First-principles data

Formula & Symmetry & System & Functional & Remark & Result \\
\hline
monoclinic HfO$_2$ & P2$_1$/c & Sn$_{Hf}$–Mg$_{Hf}$ pair, charge 0, atom: Sn with 6 O at 2.02 to 2.22 Å, part of the defect & PBEsol ΔSCF on r2SCAN geometries & such values missed their lab check, which had only other elements & Sn 3d core-level binding energy shift relative to substitutional Sn on the Hf site in charge state 0 0.25 eV \\
cerium-doped ZrO$_2$, monoclinic P21/c polymorph, 6.25% cation-site doping & - & cell and ions relaxed to zero stress, single Zr$_{30}$Ce$_2$O$_{64}$ SQS cell & r2SCAN+rVV10 & - & effective coordination of Ce atoms 6.7; mean bond length of cerium atoms 2.253 Å; effective coordination of Zr atoms 6.7; mean bond length of zirconium atoms 2.145 Å; effective coordination of O atoms 3.4; mean bond length of oxygen atoms 2.151 Å \\
gaseous SiH2(OCH2CF3) & - & name: dihydrido(2,2,2-trifluoroethoxo)silicon & ωB97M-V//ωB97X-D3(BJ) & not checked against measurements & adiabatic electron affinity 1.86 eV \\
Mg-doped polar orthorhombic Hf$_{0.5}$Zr$_{0.5}$O$_2$ (Pca2₁) with Mg on 3.12% of cation sites and charge-compensating vacancies on 1.56% of O sites & - & (111) film, ε$_{xx}$ = ε$_{yy}$ = +3%, single SQS cell (Zr$_{16}$Hf$_{15}$MgO$_{63}$) & r2SCAN+rVV10 & - & effective coordination of Mg atoms 5.2; mean bond length of magnesium atoms 2.121 Å; effective coordination of Hf atoms 6.5; mean bond length of hafnium atoms 2.138 Å; effective coordination of Zr atoms 6.4; mean bond length of zirconium atoms 2.151 Å \\
freestanding (001)-oriented HfO$_2$ thin film 6 cation layers thick, cut from the ferroelectric orthorhombic Pca2_1 phase & - & polar axis c, 1×2 cell, with 2 × (OH⁻ added on the positive face and H⁺ added on the negative face), doped with 1 La for Hf and 1 interstitial H per 52 Å² cell, dopants in the outermost cation layer at the polarization's negative face & PBEsol on r2SCAN+rVV10 geometries & not checked against measurements & solution energy E$_{sol}$ referenced to h-La$_2$O$_3$, H$_2$O and m-HfO$_2$ -2.136 eV per La \\
InP & - & point defect Si$_{P}$, charge state -1, free-carrier scattering neglected, defect concentration 1 × 10²⁰ cm⁻³, T = 300 K, RTA & PBEsol (partly with r2SCAN force constants) + T-matrix and Boltzmann transport & the same calculation in r2SCAN missed its lab check on dopants that give free carriers; the defect's scattering is probably a little low; the change in the bonds probably reaches beyond the atoms calculated & frequency below which phonons carry 50% of the heat 1.3 THz; phonon mean free path at 50% cumulative thermal conductivity 510 nm \\
N$_2$O adsorption complex on clean Mo(110) & - & coverage 0.89 per nm², reacted: split into N2 (on Mo) and O (on Mo), 1 N-O bond opened & r2SCAN+rVV10 & this method missed its lab check; other products may be lower & E$_{ads}$ for reactive adsorption from the gas phase (negative if exothermic) -6.51 eV \\
electron-attachment-induced cleavage of vapor-phase ReOCl$_3$ into neutral ReCl$_3$ and the atomic oxygen anion & - & - & PBE0-D3(BJ)//ωB97X-D3(BJ) & not checked against measurements & thermochemical onset at 0 K 4.80 eV \\